[SevenNet-l3i5 (machine-learned potential)] Co5Se8 (F-43m): heat of formation = -0.3 eV atom⁻¹
[r²SCAN+D3(BJ)] BiSbSe3 (Pmn21), sheet, 3 layers: energy of cleavage = 0.5 J m-2
[EAM (force field)] Pt₂NiCuAl₆ intermetallic (P3m1): VRH shear modulus G = 11.68 GPa, modulus of elasticity (Hill average) = 33.53 GPa, elastic constant C11 = 105.7 GPa, elastic constant C12 = 99.39 GPa, elastic constant C13 = 57.67 GPa, elastic constant C33 = 139.4 GPa
[DD-r²SCANH] BeCdSe₂ (beryllium cadmium selenide) (Pna2₁), point defect Bi_Se (site 1 of 2), 1/16 substitution: computed HOMO-LUMO gap = 1.166 eV, total spin moment per cell = 1 μ_B, largest on-site spin moment = 0.208 μ_B
[PBEsol] TaPd2, (001) film, about 12 Å thick, with Ag for the outermost Pd: computed band-gap energy = 0.0 eV
[r2SCAN] Ti3Mn4Cr (Im-3m) (remark: doubtful): density of states within about 0.4 eV of the Fermi energy = 1.226 states/eV per atom, spin polarisation in the vicinity of the Fermi level = -63.98 %, largest on-site spin moment = 3.379 μ_B
[HSE06] Au (Im-3m), Ca substituting for Au, 1 in 32: ΔE_sub = -1.9 eV
[MS0] Sb₂ScBiSe₃Te₃ (Pm) (remark: doubtful: it includes the strain energy of another functional's geometry): heat of formation = -0.5 eV atom⁻¹
[HSE06] In₄AlP₄Sb (Cm), (112̄0) slab, 6.3 Å thick layer: electron affinity χ = 4.4 eV
[PET-MAD-S 1.6 (machine-learned potential)] LaAg₈Cu₄ intermetallic (C2/m), point defect Au_Ag (14-fold site), 1/16 substitution: ΔE_sub = -0.4 eV
[r2SCAN] Ni2AgCu3 (P4/mmm): density of states within about 0.4 eV of the Fermi energy = 1.035 states/eV per atom
[PET-OMat-S (machine-learned potential)] Sc₈Hf₂Zr intermetallic (P1̄): heat of formation = 0.1 eV atom⁻¹
[PBEsol] TiRhAs (titanium rhodium arsenide) (P6̄2m), (101̄0) slab, 22.3 Å thick layer: specific surface energy = 2.2 J m-2
[PBEsol] L12 TiPd₃, point defect Sb_Ti, 1/8 substitution: ΔE_sub = 1.1 eV
[LDA] Y₄CSeS₂ (P2/m), point defect P_Se, 25% P-doped: density of states within about 0.4 eV of the Fermi energy = 0.277 states/eV per atom
[DD-RSH-CAM] Ba₃SeO₆ (R3̄): computed largest gap near E_F = 6.170 eV, computed HOMO-LUMO gap = 6.170 eV
[r2SCAN] Pb2CdSeTe2 (Imm2), (010) surface, 12.4 Å film: electron affinity χ = 4.0 eV
[PBEsol] Na₂Li₂IrO₄ (sodium lithium iridium oxide) (C2/m), (001) slab, 6.0 Å thick layer: computed band-gap energy = 0.0 eV
[HSE12] V7Rh (Im-3m), Ir substituting for Rh, 1 in 4: density of states within about 0.4 eV of the Fermi energy = 0.845 states/eV per atom
[HSE06] LaCuO₃ (lanthanum copper oxide) (Ama2), (010) slab, 12.7 Å thick layer: specific surface energy = 1.0 J m-2
[r2SCAN] V₃Ru₃Ga₂ intermetallic (R3m), (112̄0) slab, 6.3 Å thick layer: average nearest-neighbor distance = 2.482 Å, height difference between the highest and lowest nuclei in the film = 4.906 Å, minimum interatomic distance = 2.439 Å
[v2-sregTM] Mg₃Y₃IrPt₂ intermetallic (P31m), point defect V_Pt×, 27-site supercell: density of states within about 0.4 eV of the Fermi energy = 0.702 states/eV per atom
[PBEsol] TiRh₂Sn intermetallic (I4/mmm), (100) slab, 4.1 Å thick layer: specific surface energy = 2.0 J m-2
[HSE06] K₄Au₄Se₇S (Imm2): heat of formation = -0.6 eV atom⁻¹
[PBEsol] TaWSi₄ (tantalum tungsten silicide) (C2/m), point defect Ge_Si (next to 5 Si, 4 Ta and 1 W), 1/24 substitution: ΔE_sub = 0.6 eV
[PBEsol] Heusler TiCu₂Al, point defect Nb_Cu, 1/16 substitution: density of states within about 0.4 eV of the Fermi energy = 0.502 states/eV per atom
[r2SCAN] YRe₄Si₂ (yttrium rhenium silicide) (P4₂/mnm), (001) slab, 4.1 Å thick layer: density of states within about 0.2 eV of the Fermi energy = 0.748 states/eV per atom
[SevenNet-l3i5 (machine-learned potential)] IrPdCoNiSi₂ (Pmm2): VRH shear modulus G = 59.07 GPa, modulus of elasticity (Hill average) = 163.9 GPa, mixing enthalpy with respect to P4mm IrPdNi₂Si₂ and P4mm IrPdCo₂Si₂ = -5.777 meV per atom, isotropic Poisson ratio (VRH) = 0.388, speed of sound (longitudinal, polycrystalline) = 5.575 km/s, transverse sound velocity v_t of the polycrystalline aggregate = 2.389 km/s
[PBEsol+SOC] Nb₂MoSi₂ (niobium molybdenum silicide) (P4/mbm): density of states within about 0.4 eV of the Fermi energy = 0.643 states/eV per atom
[EAM (force field)] Zr2Co2Au (P4/mbm), (100) surface, 6.9 Å film: specific surface energy = 1.7 J m-2
[r²SCAN+rVV10] MnGeSe4 (P2/m), sheet, 1 layer: heat of formation = -0.4 eV atom⁻¹
[HSE06] SrFeGa₄ intermetallic (Pmma), point defect Al_Ga (4-fold site), 1/16 substitution (remark: doubtful: a label or description may not fit the structure that was computed): total spin moment per cell = 7.789 μ_B